AlB₄N₅ (space group I4̄m2), +1% strain applied along the [110] axis by MVS -> theoretical minimum direct band gap 4.313 eV
Pt₃Sc₄ (space group R3̄m) by BEEF-vdW -> average DOS within approximately ±0.2 eV of the Fermi level 0.675 states/eV per atom